According to DFT (r2SCAN), Y2Pt2Sn (Cmmm) has a formation energy of -1.18 eV/atom. According to DFT (r2SCAN), Nb3Fe8Sn (P3m1) has a formation energy of -0.02 eV/atom. According to r2SCAN+rVV10, La3MgO (Pm-3m, no. 221) has a formation energy of -1.33 eV/atom. At the DFT (r2SCAN) level, Sc2ZrO (Cmmm, no. 65) shows a formation energy of -1.52 eV/atom.